First-principles data

HSE06 with spin-orbit coupling where it matters, over all directions gives monoclinic Cd₅MgCa₂BaAsP₅ (Cm, #8) (carriers: electrons) a me* of 0.14 m_0.